Calculated properties

According to r2SCAN-D4/SMD//B3LYP-D4 with 12 explicit outer waters, the aqueous equilibrium [Pt(H2O)4]²⁺ + NH3 ⇌ [Pt(NH3)(H2O)3]²⁺ + H2O (remark: the same calculation in ωB97M-V/SMD missed its lab check; the method's mean absolute error on like measurements is 1.9 log units) has a common logarithm of the equilibrium binding constant at 25 °C of 13.2.

At the vdW-DF2 level, adsorbed HCOOH on clean TiN(100) (coverage 0.86 per nm², intact) (remark: the program warned about an electronic state; at best metastable, as a reacted form is lower in r2SCAN+rVV10) shows a shortest bond from adsorbate O to surface Ti of 2.26 angstrom.

At the RPBE//r2SCAN+rVV10 level, the reaction Zr* + F* + CH4(g) → Zr(CH3)* + HF(g) at the added Zr atom (originally bonded to 6 F) on β-ZrF4(100) plus one ZrF4 formula unit (1.54 nm² cell) (remark: not checked against measurements) shows a ΔE of ligand uptake of 2.39 eV.

At the rev-vdW-DF2 level, SiCl3 adsorbed on C54-TiSi2(111) with Si termination shows a net QTAIM charge on the adsorbate of -0.54 e, a ΔΦ (after minus before adsorption) at one adsorbate per 1.36 nm² of 0.67 eV and an upper end of the adsorbate's harmonic vibrational spectrum of 461 cm^-1.

According to r²SCAN, a •Si≡C_3 centre near the polar-face 4H-SiC/SiO2 interface (0.8 Å into the 4H-SiC from interface 1, the Si face, (0001), of 4H-SiC against SiO2) (remark: one site in one model; the same calculation in HSE06 failed its lab check) has an effective Hubbard correlation energy U of the defect at charge 0 of 1.41 eV.

According to CCSD(T)//ωB97X-D3(BJ), dissociative electron ionisation of an isolated PCl2 molecule into PCl⁺, atomic chlorine and 2 outgoing electrons (remark: not checked against measurements) has a 0 K thermochemical limit for the reaction of 12.40 eV.

According to r2SCAN+rVV10, TiO2 (structure type α-PbO2) with Hf-for-Ti substitution at a level of 1 Hf per 8 f.u. (stress-free, space group C2) (remark: not checked against measurements; the α-PbO2-type cell's phonons weren't tested) has a min(a, b, c) of 4.589 angstrom, a middle value of the three lattice constants of 4.920 angstrom, a length of the longest cell axis of 5.526 angstrom, a unit-cell volume per formula unit (V/Z) of 31.19 Å3 and a maximum deviation of the atoms from their ideal crystallographic positions of 0.16 angstrom.

According to r2SCAN with HSE06 band edges + a hydrogenic model with r2SCAN's band mass, the As interstitial in hexagonal MoSi2 (remark: an unsure finite-size correction; a lower state may be missing; this method missed its lab check) has a (0/−) charge transition level above the VBM of 0.00 eV and a (0/−) charge transition level below the CBM of 0.54 eV.

According to PBEsol ΔSCF on r2SCAN+rVV10 geometries, a C atom (in C8H12HfNO2; bonded to H and 2 O) of the adsorbed product of the step O-Hf(C5H5)(NMe2)2* + HCOOH → O-Hf(C5H5)(NMe2)(O2CH)* + HNMe2 (earlier: HfCp(NMe2)3 binds at O-H and loses NMe2 as HNMe2) on α-cristobalite SiO2(101) with 4.9 Q³ silanols/nm² (coverage 0.61 per nm²) (remark: not checked against measurements; the product may have lower forms; less sure, as electrons probably drifted into a level that the hole pulls down) has a ΔEb(C 1s) relative to the C site with bonds to H and 2 O in an isolated HCOOH molecule of -1.54 eV.

At the HSE level, Zn on Ge's site in free-standing monolayer GeS (puckered) (remark: not checked against measurements) shows a formation energy when neutral (from hcp Zn and diamond-structure Ge) of -0.74 eV.

According to scalar-relativistic r2SCAN, a two-atom system of uncharged Co and Ru in free space (lowest electronic state found, positive if the Ru end is positive) has a permanent dipole moment (PDM) at R = 0.7 Å of 1.35 D, a permanent dipole moment (PDM) at R = 0.8 Å of 1.25 D, a permanent dipole moment (PDM) at R = 0.9 Å of 1.15 D, a permanent dipole moment (PDM) at R = 1 Å of 0.95 D, a permanent dipole moment (PDM) at R = 1.1 Å of 1.03 D and a permanent dipole moment (PDM) at R = 1.2 Å of 1.18 D.

According to r²SCAN, an In atom (bonded to 6 O; 3.40 Å from the defect) at interstitial H (charge -1; as H on metal; nearest metals Ga at 1.6 Å, Ga at 2.6 Å, In at 2.7 Å, Zn at 2.9 Å and Ga at 3.0 Å) in InGaZnO4 in the amorphous phase (remark: not checked against measurements; a learned potential made the glass; usually not the lowest form at this charge; without the cell's charged background, about 0.2 eV higher per unit of positive charge; with the core hole its sign may differ) has an initial-state ΔBE(In 1s) vs. the In mean in the defect-free film of -0.16 eV and an initial-state In 1s core-level shift (CLS) from the same atom's binding energy in the pristine structure of -0.10 eV.